Within OFR2, a neutral Ti-on-Si antisite (site 1 of 2) in Ti2Nb8Ge3Si3 [P1] (32-atom cell) is found to have a N(E) within ~0.4 eV of EF of 0.686 states/eV per atom.
Within TM, Ba2SnBiO6 [Fm-3m] is found to have a N(E) within ~0.4 eV of EF of 0.105 states/eV per atom.
Within DFT (r2SCAN), Mg2TiCuZn2CdSi2 [Amm2] is found to have a N(E) within ~0.4 eV of EF of 0.296 states/eV per atom and a mixing energy relative to Mg3CuZn2CdSi2 and Ti3CuZn2CdSi2 in the Amm2 structure of -23.68 meV/atom.
Within HSEsol, Y substituting for Hf in HfTiTe4 [P2/m] (1 in 4) is found to have a N(E) within ~0.4 eV of EF of 0.170 states/eV per atom.
Ge substituting for Ga (10-fold site) in Sr2Ga3 [Fdd2] (1 in 18) was studied in DFT (PBEsol), where its N(E) within ~0.4 eV of EF equals 0.514 states/eV per atom.
Within r2SCAN+D3(BJ)-ATM, the point defect Li(Mg) (next to 1 Cu, 9 Mg and 2 Y) in Cu1 Mg11 Y1 [C2/m] (2.27% Li-doped) (remark: doubtful) is found to have a N(E) within ~0.4 eV of EF of 0.463 states/eV per atom.
Within HISS, Cu substituting for Fe in FeAlGe [P42/mmc] (1 in 8) is found to have a N(E) within ~0.4 eV of EF of 0.299 states/eV per atom.
Within HSE12, Ti4MoWSe2Te10 [Cm] is found to have a N(E) within ~0.4 eV of EF of 0.399 states/eV per atom.
Within r2SCAN+rVV10, the point defect Ag(Ni) (9-fold site) in Mg3 Ni4 Ti1 [P4/mmm] (substituted fraction x = 1/16) is found to have a N(E) within ~0.4 eV of EF of 0.589 states/eV per atom.
The point defect Va(V)^× in Ga1 Rh1 V6 [Pm-3] (32-atom supercell) was studied in HISS, where its N(E) within ~0.4 eV of EF equals 0.645 states/eV per atom.
Within DFT (PBEsol), the point defect Al(Co) in Co2 Ir1 Sc4 [R-3m] (substituted fraction x = 1/8) is found to have a N(E) within ~0.4 eV of EF of 0.604 states/eV per atom.
The point defect Pd(Cu) in Au1 Co1 Cu1 Sn3 [P-3m1] (substituted fraction x = 1/6) was studied in hybrid DFT (HSE06), where its N(E) within ~0.4 eV of EF equals 0.375 states/eV per atom.
Ga6 Hf1 Sc1 [P4/mmm] was studied in HISS, where its N(E) within ~0.4 eV of EF equals 0.264 states/eV per atom.
The point defect In(Zn) in Rh2 Zn1 [I4/mmm] (substituted fraction x = 1/9) was studied in DFT (PBEsol), where its N(E) within ~0.4 eV of EF equals 1.143 states/eV per atom.
The point defect La(Hf) in Cr3 Hf2 Si1 [P63/mmc] (substituted fraction x = 1/12) was studied in hybrid DFT (HSE06), where its N(E) within ~0.4 eV of EF equals 0.616 states/eV per atom.
Within hybrid DFT (HSE06), the point defect Ga(Sn) in Ca4 P1 Sn1 [P4/mmm] (substituted fraction x = 1/4) is found to have a N(E) within ~0.4 eV of EF of 0.309 states/eV per atom.
HfMn4Al [F-43m] was studied in DFT (PBEsol), where its N(E) within ~0.4 eV of EF equals 1.264 states/eV per atom and its spin polarization near EF equals 9.87 %.
Zr substituting for La (15-fold site) in La3AlO [Cmcm] (1 in 18) was studied in HSE12s, where its N(E) within ~0.4 eV of EF equals 0.669 states/eV per atom.
The point defect Te(S) in NiAs-type niobium(II) sulfide [P63/mmc] (substituted fraction x = 1/18) was studied in r2SCAN+SOC, where its N(E) within ~0.4 eV of EF equals 0.609 states/eV per atom.
Within HISS, Pb substituting for Pt (site 2 of 3) in PtNiAl3 [P3m1] (1 in 12) is found to have a N(E) within ~0.4 eV of EF of 0.165 states/eV per atom.
Cu2 Mg1 Mn1 S4 [I-42m] was studied in DFT (r2SCAN), where its N(E) within ~0.4 eV of EF equals 0.431 states/eV per atom, its spin polarization near EF equals 75.10 % and its highest spin magnetic moment among all atomic sites equals 3.757 Bohr magnetons.
The point defect v(Pd)^× (site 1 of 2) in Cu1 Ga1 Pd6 [P4/mmm] (32-atom supercell) was studied in DFT (r2SCAN), where its N(E) within ~0.4 eV of EF equals 0.822 states/eV per atom.
Within DFT (PBEsol), As13 Br1 La26 Te12 [R3] is found to have a N(E) within ~0.4 eV of EF of 0.512 states/eV per atom.
Within r2SCAN+SOC, Sc3InN2 [P63/mmc] (remark: doubtful) is found to have a N(E) within ~0.4 eV of EF of 0.332 states/eV per atom.
The point defect Ni(Ag) (5-fold site) in Ag3 Pd1 Sb4 Sr2 [P-4m2] (16.7% Ni-doped) was studied in HSE12, where its N(E) within ~0.4 eV of EF equals 0.306 states/eV per atom.
ordered VW0.5Mo0.5Si4 [P2/m] was studied in HLE17, where its N(E) within ~0.4 eV of EF equals 0.358 states/eV per atom.
The point defect As(Si) in Co1 Ge1 Si1 Zr1 [R3m] (12.5% As-doped) was studied in BEEF-vdW, where its N(E) within ~0.4 eV of EF equals 0.577 states/eV per atom.
Within DFT (PBEsol), Ni1 P8 Pd15 Y4 [C2] is found to have a N(E) within ~0.4 eV of EF of 0.422 states/eV per atom.
Ni6 S2 Si1 [I4mm] was studied in DFT (PBEsol), where its N(E) within ~0.4 eV of EF equals 0.624 states/eV per atom.
Bi substituting for Ge in ThFe2Ge2 [I4/mmm] (1 in 10) was studied in hybrid DFT (HSE06), where its N(E) within ~0.4 eV of EF equals 0.378 states/eV per atom.
Within DFT (r2SCAN), Se4 Ti3 [P63/m] is found to have a N(E) within ~0.4 eV of EF of 0.596 states/eV per atom.
Within DFT (r2SCAN), Nb4GeSe8 [P-1] is found to have a N(E) within ~0.4 eV of EF of 0.491 states/eV per atom.